## the gas-phase dissociation GeOI2 → GeOI + I
ωB97M-V//ωB97X-D3(BJ) results
remark: not checked against measurements
bond cleavage energy at 0 K: 1.92 eV

## hydroxylated α-Al2O3(0001), with 15.3 bridging OH per nm², reaction (O)2AlCl* + H2O → (O)2Al(OH)* + HCl (co-reactant's ligand exchange; following O-H* + AlCl3 → O-AlCl2* + HCl and then O-H* + O-AlCl2* → (O)2AlCl* + HCl; the grafted Al is bonded to two O and one OH of the surface), 1.37 nm² cell
transition-state theory on rev-vdW-DF2//r²SCAN+rVV10 results
remark: r2SCAN+rVV10 missed its lab check on barriers; the products lie above the transition state; the saddle may be that of another motion
log₁₀ of the rate of crossing the barrier from the gas, per free site, in s⁻¹, at p = 1 Torr and T = 100 °C: 3.8
log₁₀ of the rate of crossing the barrier from the gas, per free site, in s⁻¹, at p = 1 Torr and T = 200 °C: 3.4
log₁₀ of the rate of crossing the barrier from the gas, per free site, in s⁻¹, at p = 1 Torr and T = 300 °C: 3.2
log₁₀ of the rate of crossing the barrier from the gas, per free site, in s⁻¹, at p = 1 Torr and T = 400 °C: 3.1
log10 k_ads→TS (k in s⁻¹) at 100 °C: 6.5
log10 k_ads→TS (k in s⁻¹) at 200 °C: 7.7

## metal-insulator-metal stack (monoclinic HfO2(010), W(110) electrodes, O excess of 5.6 atoms/nm²), O atom (bonded to 3 Hf at 2.06 to 2.15 Å; 4.6 Å into the monoclinic HfO2(010) from the electrode's outer plane) in a stack
PBEsol ΔSCF on r²SCAN geometries results
remark: atoms' shifts narrowly missed their lab check; one small model of the interface; the oxide's binding energies are probably too high
O 1s core-level binding energy referenced to EF and calibrated against one experimental peak: 530.90 eV

## single Ru adatom on the Cu(100) surface alloy with 25 at.% Mn in the outermost layer
transition-state theory on PBEsol results
remark: not checked against measurements; functionals disagree on its spin; the added element's arrangement is assumed; the prefactor is assumed, and may be tenfold off
exchange rate per path with a surface atom at 25 °C: 0.015 s⁻¹
exchange rate per path with a surface atom at 100 °C: 11 s⁻¹
exchange rate per path with a surface atom at 250 °C: 23000 s⁻¹
exchange rate per path with a surface atom at 400 °C: 1.5e+06 s⁻¹

## the asymmetric 27.8° grain boundary (2 -8 7)/(-10 4 1) (Σ13) in L12 Al3Sc
r²SCAN + Landauer transport results
remark: this method missed its lab check on pure metals' clean boundaries
specific resistance (resistance × area): 1.78 fΩ m²
mean probability of electron backscattering into the (2 -8 7) grain for incidence from that grain: 50.1 %
mean probability of electron backscattering into the (-10 4 1) grain for incidence from that grain: 51.0 %
area-normalized Landauer conductance: 0.2833 ×10¹⁵ S/m²

## InGaZnO4 quenched into the amorphous state at 270 K ps⁻¹, O atom (bonded to 2 Ga and 1 Zn; 2.74 Å from the defect) at an O vacancy holding two H (charge +2; as one H on metal and a hydroxyl; the missing O was bonded to 2 Ga and 1 Zn; nearest metals Ga at 1.8 Å, Zn at 1.9 Å, Ga at 2.4 Å, In at 2.8 Å and Zn at 3.6 Å)
LAK on r²SCAN geometries results
remark: such values missed their lab check; a learned potential made the glass; includes a lasting rearrangement of the glass
¹⁷O C_Q: -4.94 MHz

## 4H-carborundum in P63mc, Mn-for-Si substitution, 4H, site Si_k, q = -2, 2S = 5, no phonon-carrier scattering, directional avg.
r²SCAN + T-matrix and Boltzmann transport results
remark: this method missed its lab check on dopants that give free carriers; the defect's scattering is probably a little low; leaves out scattering by the defect's spin or reorientation
defect concentration for a 10% reduction in lattice thermal conductivity at 300 K: 4e+18 cm⁻³
defect concentration for a 50% reduction in lattice thermal conductivity at 300 K: 9.2e+19 cm⁻³

## Al7BN8 in Cm, Na-for-B substitution, alloy with ordered site occupancies, growth conditions best suited to forming the defect, μ_Na − μ_Na(elemental) = -0.03 eV, μ_B − μ_B(elemental) = -1.72 eV
r²SCAN with HSE06 band edges results
remark: the host itself is unstable; the chemical potentials are unsure; not converged with the cell's size; not checked against measurements
defect formation energy at the valence band maximum (q = -2): 4.93 eV
formation energy with the Fermi level at midgap: -0.16 eV

## H-covered Ge0.875Sn0.125(001) 2×1 surface, epitaxially strained by −1.9% to match Ge, reaction H* + H* → H2(g) (recombinative desorption) at the two atoms of one dimer (Ge-H and Ge-H), surface supercell of 2.56 nm²
transition-state theory on RPBE//r²SCAN+rVV10 results
remark: r2SCAN+rVV10 missed its lab check on barriers; one random arrangement of the alloy
log10[k(300 °C)/s⁻¹]: -1.8
log10[k(400 °C)/s⁻¹]: 0.5
log10[k(500 °C)/s⁻¹]: 2.3

## the reaction H2* → 2 H* on Mo(321) precovered with 5.4 SiCl per nm², 1.11 nm² cell
harmonic transition-state theory on r²SCAN+rVV10//rev-vdW-DF2 results
remark: the same calculation in rev-vdW-DF2 missed its lab check on clean surfaces' barriers; the layer is metastable
log₁₀ of the reaction probability per gas-surface collision at 300 °C, without blocking by the layer: 0.0

## SiMe3(OMe) adsorbed on amorphous HfO2 with 6.7 OH per nm², not dissociated, surface concentration 0.84E14 cm-2
r²SCAN+rVV10 results
remark: one small patch, and a learned potential made the glass
closest bonding distance of adsorbate O to surface Hf: 2.39 Å
maximum change in Si–O bond length upon adsorption: 0.048 Å
maximum change in C–O bond length upon adsorption: 0.025 Å
maximum change in Si–C bond length upon adsorption: -0.015 Å

## F_O in amorphous Ga-Zn oxide (Ga:Zn = 1:5), original O-site coordination: 1 Ga + 2 Zn at 1.80, 1.89 and 1.98 Å, respectively
DD-PBE0 results
remark: a learned potential made the glass; not checked against measurements; one site in one model
reaction energy ΔE for V_O (charge 0) + ½F2 → filled site (charge +1) with EF at the conduction band minimum (negative if favourable): -3.80 eV
reaction energy ΔE for V_O (charge +2) + ½F2 → filled site (charge +1) with EF at the conduction band minimum (negative if favourable): -5.61 eV

## aqueous conversion of [Ti(C2H4NO2)2(OH)2] (distorted octahedral, singlet, ligand bound by 2 amine N and 2 carboxyl O) to [TiO(C2H4NO2)2] (square pyramidal, singlet, ligand bound by 2 amine N and 2 carboxyl O), balanced by liquid water; ligand, in any protonation state: glycinate
r²SCAN-D4/SMD//B3LYP-D4 with no outer waters results
remark: not checked against measurements
standard free energy change ΔG° at 25 °C: 32.3 kJ/mol

## gas-phase silylation Ru(MeCp)2 + SiH4 → Ru(MeCp)(SiH3) + MeCpH, MeCpH: 1-methylcyclopentadiene
ωB97M-V//ωB97X-D3(BJ) results
remark: not checked against measurements
enthalpy change from reactants to products at 298 K: 298.0 kJ/mol
reaction free energy ΔG at 100 °C and 1 bar: 271.5 kJ/mol
reaction free energy ΔG at 200 °C and 1 bar: 264.3 kJ/mol
reaction free energy ΔG at 300 °C and 1 bar: 257.0 kJ/mol
reaction free energy ΔG at 400 °C and 1 bar: 249.7 kJ/mol

## fully oxygen-covered TiN(111), with the O adatoms extending the N sublattice and a third of them carrying H, F atom (in F4S, which has no bond to the surface; bonded to S; one of 2 alike) of reacted SF6 (split into F4S (with no bond to the surface) and 2 × F (on Ti)), 1.08 nm⁻² coverage
RPBE ΔSCF on r²SCAN+rVV10 geometries results
remark: its lab check passed, but had no case like this; an idealized termination; other products may be lower; a charge-transfer final state, so the main line may lie higher
F 1s core-level binding energy relative to EF (calibrated against one experimental peak): 687.29 eV

## gallium zinc oxide (amorphous, 1 Ga per 1 Zn), Zn atom (neighbours O at 1.92, 1.94 and 2.04 Å; H at 1.84 Å; nearest metal Ga at 2.89 Å; 1.84 Å from the defect) at an O vacancy holding one H (charge 0; as H on metal; the missing O was bonded to 2 Ga and 2 Zn; nearest metals Ga at 1.6 Å, Ga at 1.7 Å, Zn at 2.1 Å, Zn at 2.4 Å and Zn at 2.9 Å)
LAK on r²SCAN geometries results
remark: not checked against measurements; a learned potential made the glass; the isotropic part lacks core polarization; this form is never the stable one in HSE06
Fermi contact term a_iso for ⁶⁷Zn: 34.6 MHz
⁶⁷Zn hyperfine principal value (smallest in magnitude): 31.1 MHz
principal ⁶⁷Zn hyperfine coupling constant of intermediate magnitude: 31.9 MHz
principal ⁶⁷Zn HFCC (largest in magnitude): 40.9 MHz

## the aqueous cleavage of the Ge-Si bond of GeH(OH)2-SiH3 (a cluster model of SiGe) by OH⁻, 3 further explicit waters, etchant at 1 mol/L, associative path
PBE0-D3(BJ)/SMD//B3LYP-D4 results
remark: this method missed its lab check; ωB97M-V's barriers for Ge and SiGe are far above those from measured etch rates
activation free energy at 25 °C (largest rise from the reactants or any earlier minimum): 80.2 kJ/mol
log10 k (Eyring, per bond, k in s⁻¹, 25 °C, 1 M etchant): -1.3

## Ru(EtCp)2 adsorbed on bare Ta(110), not dissociated, surface concentration 0.81E14 cm-2
r²SCAN+rVV10 results
remark: partly dissociated, with a bond stretched by over 18%; at best metastable, as a reacted form is lower in r2SCAN+rVV10
Bader net charge on the adsorbed molecule or its fragments: -2.02 e
Δφ upon adsorption: -1.85 eV

## Si-terminated IrSi(011) with one Ir atom 3.5 Å below the surface replaced by Ta, b < a < c setting
rev-vdW-DF2 results
signed vertical distance of Ta above the clean slab's top atoms: -3.30 Å
Ta offset from the lattice site: 0.22 Å
Ta–Si nearest-neighbour distance: 2.60 Å
Ta–Ir nearest-neighbour distance: 2.68 Å
Bader charge on Ta: 1.27 e
Δr_max (host atoms): 0.29 Å

## gas-phase dissociative electron attachment e⁻ + Ir(allyl)(CO) → Ir(CO)⁻ + allyl
B2GP-PLYP-D3(BJ)//ωB97X-D3(BJ) results
remark: not checked against measurements
thermodynamic threshold energy at 0 K: 1.66 eV

## reaction Ni(EtCp)* → Ni(cyclo[C(CHCH3)CHCHCHCH])* + H* on Ni/Si-terminated NiSi(111)
r²SCAN+rVV10//rev-vdW-DF2 results
remark: this method puts whole depositions too far uphill
ΔE_rxn (species adsorbed separately): -0.82 eV

## gas-phase reaction HfCl(NH2)3 → HfCl(NH2)2 + NH2
a collision-limit estimate on PBE0-D3(BJ) results
remark: not checked against measurements
maximum possible log10 k∞ at 200 °C, k∞ in s⁻¹: -29.0
maximum possible log10 k∞ at 300 °C, k∞ in s⁻¹: -20.8
maximum possible log10 k∞ at 400 °C, k∞ in s⁻¹: -15.1

## reactant complex of the gas-phase protolysis Ir(MeCp)(chd) + HCOOH → Ir(HCOO)(chd) + MeCpH, singlet; MeCpH: 1-methylcyclopentadiene, chd: 1,3-cyclohexadiene
r²SCAN-D4//ωB97X-D3(BJ) results
remark: not checked against measurements
H(298 K) − ΣH(free reactants, 298 K): -31.9 kJ/mol

## gaseous Si(NMe2)2(OMe)⁺, cation of: bis(dimethylamido)(methoxo)silicon
ωB97M-V//ωB97X-D3(BJ) results
ground-state multiplicity: 1